Computed values

crystal	symmetry	system	functional	energy of formation [eV per atom]	measured
NiVTe4	P2/m	-	r2SCAN+rVV10	-0.31	-
FeVCl6	C2/c, #15	-	r2SCAN+U+rVV10	-1.28	-
Gd2V2O7	Fd-3m, #227	-	r2SCAN+U	-3.14	-
CuIrO4	Cmmm, #65	-	r2SCAN	-0.74	-
ZrxSc1−xGe2 (x = 0.5)	Cmcm, #63	random substitutional alloy	r2SCAN	-0.61	-
ordered CaI1.5Br0.5	P-3m1, #164	-	r2SCAN+rVV10	-1.95	-
CaSn2O4	Imma, #74	-	r2SCAN	-2.07	-
Ba2SrTeO6	R-3, #148	-	r2SCAN	-2.56	-
Y0.75La1.25O3	Ia-3	random alloy	r2SCAN	-3.73	-
Cr2VTe4	C2/m, #12	-	r2SCAN	-0.51	-
BaTi5O11	P21/c	-	r2SCAN	-3.37	-
rutile-type TaO2	-	-	r2SCAN	-2.81	-
Mg2P2Se6	C2/m, #12	-	r2SCAN+rVV10	-0.73	-
SrxBa1−xTiO3 (x = 0.905)	Pm-3m, #221	random substitutional alloy	r2SCAN	-3.45	-
CrIrCl6	C2, #5	-	r2SCAN+U+rVV10	-1.05	-
CaVScO4	P21/c, #14	random substitutional alloy	r2SCAN+U	-3.28	-
SrSiO3	P-1	-	r2SCAN	-3.25	SrSiO3 (C2/c): formation enthalpy = -1633.9 kJ/mol (298 K)
Bi4Te0.75Se2.25	R-3m, #166	random substitutional alloy	r2SCAN+rVV10	-0.28	-
CuAsO3	Pmma, #51	-	r2SCAN+rVV10	-1.01	-
brownmillerite Ca2MnGaO5	Ima2, #46	-	r2SCAN	-2.66	-
LiMnI4	P2/m, #10	-	r2SCAN+U+rVV10	-0.81	-
ordered SrTe0.75S0.25	P2/c, #13	-	r2SCAN+rVV10	-2.11	-
Ti2Ni9Rh	P4/mmm	-	r2SCAN	-0.26	-
Ba2TiNbO6	Fm-3m	-	r2SCAN	-3.28	-